DFT results

At the PBEsol + defect scattering theory level, OsSi (Pm-3m, #221) (remark: not checked against measurements; may not be converged with the cell's size; spin-orbit coupling would change it) shows a dilute-limit residual resistivity increase per at.% of excess Os, off-stoichiometry accommodated by vacancies on the Si sublattice of 15.0 micro-ohm cm and a dilute-limit residual resistivity increase per at.% of excess Si, off-stoichiometry accommodated by vacancies on the Os sublattice of 8.42 micro-ohm cm.